Simulation summary

Formula, Space group, System, Method, Isotropic hyperfine parameter a for ¹⁷O [MHz], Uniaxial hyperfine constant b of the oxygen-17 nucleus (A∥ = a + 2b) [MHz], Oxygen-17 quadrupole coupling constant (QCC) [MHz], ηQ, Atomic spin population (Voronoi partitioning) [electrons], Spin-up minus spin-down s occupation in the atom's PAW sphere [electrons]
α-quartz silicon(IV) oxide, #154, "Fe in an interstitial position (Fe_{i}), charge +1, spin 3/2, about C2 symmetry, nucleus: O with 2 Si at 1.64 to 1.65 Å and 1 Fe at 2.11 Å, 2.11 Å from the atom with the most spin, mean of 2 alike", HSE06, -6.74, -1.12, -4.92, 0.69, 0.024, 0.002